Simulation summary

formula	case	theory	net unpaired spin on all carbon atoms combined [electrons]	net unpaired spin on all silicon atoms combined [electrons]	net unpaired spin on all vanadium atoms combined [electrons]
4H-CSi	vanadium-on-silicon substitution complexed with a silicon vacancy, 4H structure, defect charge -1, electron spin 1, one hexagonal and one quasicubic Si lattice site, nearly Cs-symmetric	DD-PBE0 on HSE06 geometries	1.95	0.11	-0.06